Calculated properties

Crystal & Symmetry & Case & Functional & Result & measured \\
\hline
CrNi₃Cu₂Al₄ & P4/mmm, no. 123 & - & r²SCAN & total magnetic moment per atom 0.00 Bohr magnetons per atom & - \\
strontium manganite & Pm3̄m, no. 221 & - & r²SCAN+rVV10 & in-plane strain for the best simple symmetry-conserving match to the iron (001) substrate 6.9 % & - \\
barium magnesium orthosilicate & I4̄, no. 82 & - & HSE06 & theoretical direct band gap 6.11 eV & - \\
manganese monochloride & Pm3̄m, no. 221 & - & r²SCAN+U+rVV10 & misfit strain for the best symmetry-preserving match to ZnO(0001) 1.1 %; minimal coincident interface area (MCIA) with ZnO(0001) at 2% tolerance 12 Å²; in-plane strain for the best simple symmetry-conserving match to the nickel (001) substrate 1.1 %; epitaxial strain on ZnO(0001) (best simple match) 1.1 % & - \\
CrMoO3 & R-3 & - & r²SCAN+U & epitaxial strain on nickel (111) at the optimal symmetry-conserving lattice match 3.4 %; minimum coincidence cell area A_min on Ni(111) (misfit ≤ 2%) 68 Å²; in-plane strain for the best simple symmetry-conserving match to the nickel (111) substrate 3.4 %; misfit strain for the best simple lattice match to Ni(111) 3.4 % & - \\
BaAc₂O₄ & I4̄2d, no. 122 & - & GGA-PBE & E_f -2.98 eV per atom & - \\
LiYMn₂Si₂ & P4mm, no. 99 & - & r²SCAN & epitaxial strain on iron (001) at the optimal symmetry-conserving lattice match 0.8 %; minimum coincidence cell area A_min on Fe(001) (misfit ≤ 2%) 16 Å²; in-plane strain for the best simple symmetry-conserving match to the iron (001) substrate 0.8 %; misfit strain for the best simple lattice match to Fe(001) 0.8 % & - \\
SrCo₃O₄ & I4̄2m, no. 121 & - & r²SCAN & volumetric mass density 5.59 g/cm^3; formation energy ΔEcp relative to the most competing phases 116 meV atom⁻¹; E_coh 4.96 eV per atom & - \\
Y₂Mn₂O₃Se₂ & I4/mmm, no. 139 & - & r²SCAN & E_f -2.49 eV per atom & - \\
iron trifluoride & R32, no. 155 & - & r²SCAN+U & site magnetic moment (max.) 4.08 μB; magnetisation μ0M 0.00 T; energy gain of the FM state over the most stable alternative spin configuration -133 meV per magnetic atom & FeF3 (R-3c): saturation magnetisation 0.004 T (300 K); FeF3 (pyrochlore, Fd-3m): ordered moment 3.32 μB (for Fe, neutron diffraction) \\
ZnMn2O4 & I41/amd & - & r²SCAN & total magnetic moment per atom 0.00 Bohr magnetons per atom & - \\
lithium chloride & P6₃mc, no. 186 & partner: Li(001) & PET-OMAD, on a structure that it relaxed and DFT didn't & interfacial work of adhesion to (001)-oriented lithium, with both relaxation and energies from an ML potential rather than DFT 0.33 J/m²; ratio of work of adhesion to work of cohesion for the interface with Li(001) (relaxed and evaluated with a machine-learning interatomic potential, without DFT relaxation) 0.39; interface energy with Li(001) from a machine-learned potential (structure relaxed with that potential, not DFT) 0.32 J/m² & - \\